Computed values

crystal & space group & case & theory & DOS near EF (about ±0.2 eV) [states/eV per atom] & average band velocity magnitude at EF [10⁵ m/s] & energy relative to the unstrained structure [meV atom⁻¹] & shearing stress (τ) [GPa] \\
\hline
MoP & P-6m2 & +3.6% shear strain between [11-20] and [0001] & DFT (r2SCAN) & 0.375 & 6.349 & 10.04 & 6.225 \\